## amorphous gallium zinc oxide with an atomic Ga:Zn ratio of 1:5, Zn atom (neighbours O at 1.83, 1.93 and 2.02 Å; nearest metal Zn at 2.80 Å; 3.68 Å from the defect) at an O vacancy holding one H (charge 0; as H on metal; the missing O was bonded to 4 Zn; nearest metals Zn at 1.7 Å, Zn at 2.1 Å, Zn at 2.2 Å, Zn at 2.7 Å and Ga at 3.2 Å)
r²SCAN results
remark: not checked against measurements; a learned potential made the glass; it may ionize in a larger cell; the isotropic part lacks core polarization; this form is never the stable one in HSE06
isotropic HFCC of ⁶⁷Zn: 32.5 MHz
principal ⁶⁷Zn HFCC (smallest in magnitude): 32.0 MHz
⁶⁷Zn HFC tensor principal value of intermediate magnitude: 32.0 MHz
⁶⁷Zn hyperfine tensor eigenvalue of greatest magnitude: 33.5 MHz

## amorphous InGaZnO4 (cooled at 3 K/ps), Zn atom (neighbours O at 1.84, 1.88 and 2.01 Å; nearest metal Ga at 3.13 Å; 2.01 Å from the defect) at an O vacancy (charge +1; the missing O was bonded to 1 In, 1 Ga and 1 Zn; nearest metals In at 2.0 Å, Zn at 2.0 Å, Ga at 2.6 Å, Ga at 3.2 Å and In at 3.8 Å)
r²SCAN results
remark: not checked against measurements; a learned potential made the glass; it may ionize in a larger cell; the isotropic part lacks core polarization; this form is never the stable one in HSE06
isotropic HFCC of ⁶⁷Zn: 41.9 MHz
principal ⁶⁷Zn HFCC (smallest in magnitude): 38.6 MHz
⁶⁷Zn HFC tensor principal value of intermediate magnitude: 40.9 MHz
⁶⁷Zn hyperfine tensor eigenvalue of greatest magnitude: 46.2 MHz

## amorphous indium zinc oxide with an atomic In:Zn ratio of 1:5, Zn atom (neighbours O at 1.96, 1.97, 2.06 and 2.31 Å; H at 1.73 Å; nearest metal Zn at 2.67 Å; 1.73 Å from the defect) at interstitial H (charge 0; as H on metal; nearest metals Zn at 1.7 Å, Zn at 1.7 Å, Zn at 2.6 Å, Zn at 2.8 Å and Zn at 2.9 Å)
HSE06 on r2SCAN geometries results
remark: a learned potential made the glass; the isotropic part lacks core polarization; this form is never the stable one in HSE06
isotropic HFCC of ⁶⁷Zn: -33.2 MHz
principal ⁶⁷Zn HFCC (smallest in magnitude): -17.2 MHz
⁶⁷Zn HFC tensor principal value of intermediate magnitude: -37.9 MHz
⁶⁷Zn hyperfine tensor eigenvalue of greatest magnitude: -44.4 MHz

## amorphous gallium zinc oxide with an atomic Ga:Zn ratio of 1:2, Zn atom (neighbours O at 1.90, 1.92 and 1.93 Å; nearest metal Zn at 2.94 Å; 2.36 Å from the defect) at an O vacancy (charge +1; the missing O was bonded to 4 Zn; nearest metals Zn at 1.8 Å, Zn at 2.4 Å, Zn at 2.5 Å, Zn at 2.5 Å and Ga at 3.2 Å)
LAK on r2SCAN geometries results
remark: not checked against measurements; a learned potential made the glass; the isotropic part lacks core polarization; this form is never the stable one in HSE06
isotropic HFCC of ⁶⁷Zn: 19.8 MHz
principal ⁶⁷Zn HFCC (smallest in magnitude): 13.0 MHz
⁶⁷Zn HFC tensor principal value of intermediate magnitude: 15.9 MHz
⁶⁷Zn hyperfine tensor eigenvalue of greatest magnitude: 30.4 MHz

## amorphous multicomponent oxide with In, Ga and Zn cations in a mole ratio of 1:3:6, Zn atom (neighbours O at 1.94, 2.00, 2.11, 2.28 and 2.41 Å; nearest metal Ga at 2.93 Å; 4.37 Å from the defect) at an O vacancy (charge +1; the missing O was bonded to 2 Ga and 1 Zn; nearest metals Ga at 1.8 Å, Zn at 2.2 Å, Ga at 2.3 Å, Zn at 3.1 Å and Ga at 3.1 Å)
LAK on r2SCAN geometries results
remark: not checked against measurements; a learned potential made the glass; it may ionize in a larger cell; the isotropic part lacks core polarization; this form is never the stable one in HSE06
isotropic HFCC of ⁶⁷Zn: 16.1 MHz
principal ⁶⁷Zn HFCC (smallest in magnitude): 15.8 MHz
⁶⁷Zn HFC tensor principal value of intermediate magnitude: 16.2 MHz
⁶⁷Zn hyperfine tensor eigenvalue of greatest magnitude: 16.4 MHz

## amorphous indium zinc oxide with an atomic In:Zn ratio of 1:1, Zn atom (neighbours O at 1.87, 1.90 and 2.03 Å; nearest metal In at 2.80 Å; 1.8 Å from the defect) at an O vacancy (charge +1; the missing O was bonded to 1 In and 2 Zn; nearest metals Zn at 1.8 Å, In at 2.0 Å, Zn at 2.3 Å, Zn at 3.4 Å and Zn at 3.5 Å)
LAK on r2SCAN geometries results
remark: not checked against measurements; a learned potential made the glass; the isotropic part lacks core polarization; this form is never the stable one in HSE06
isotropic HFCC of ⁶⁷Zn: 107 MHz
principal ⁶⁷Zn HFCC (smallest in magnitude): 95.0 MHz
⁶⁷Zn HFC tensor principal value of intermediate magnitude: 99.0 MHz
⁶⁷Zn hyperfine tensor eigenvalue of greatest magnitude: 128 MHz

## amorphous multicomponent oxide with In, Ga and Zn cations in a mole ratio of 5:1:6, metal with the most spin at interstitial H (charge 0; with a neutral H atom or a hole on O)
r²SCAN results
remark: a learned potential made the glass; the isotropic part lacks core polarization; such forms are almost never the stable ones; most sites ionize in HSE06
isotropic ⁶⁷Zn hyperfine coupling (mean over 9 sites where that is Zn): -40.0 MHz
isotropic ⁶⁷Zn hyperfine coupling (lowest of 9 sites where that is Zn): -82.0 MHz
isotropic ⁶⁷Zn hyperfine coupling (highest of 9 sites where that is Zn): 5.0 MHz
scatter (1σ) of the isotropic ⁶⁷Zn hyperfine coupling (over 9 sites where that is Zn): 25 MHz
isotropic ⁶⁷Zn hyperfine coupling (mean over the 3 sites where it's bonded to 3 O and 1 H): -18.0 MHz
isotropic ⁶⁷Zn hyperfine coupling (mean over the 6 sites where it's bonded to 4 O and 1 H): -51.0 MHz

## amorphous multicomponent oxide with In, Ga and Zn cations in a mole ratio of 1:1:4, Zn atom (neighbours O at 1.92, 1.95, 1.99 and 2.12 Å; nearest metal Ga at 2.87 Å; 2.28 Å from the defect) at an O vacancy holding one H (charge 0; as H on metal; the missing O was bonded to 4 Zn; nearest metals Zn at 1.5 Å, Zn at 2.3 Å, Zn at 2.9 Å, Zn at 3.1 Å and Zn at 3.2 Å)
HSE06 on r2SCAN geometries results
remark: not checked against measurements; a learned potential made the glass; it may ionize in a larger cell; the isotropic part lacks core polarization; this form is never the stable one in HSE06
isotropic HFCC of ⁶⁷Zn: 17.8 MHz
principal ⁶⁷Zn HFCC (smallest in magnitude): 15.7 MHz
⁶⁷Zn HFC tensor principal value of intermediate magnitude: 16.2 MHz
⁶⁷Zn hyperfine tensor eigenvalue of greatest magnitude: 21.5 MHz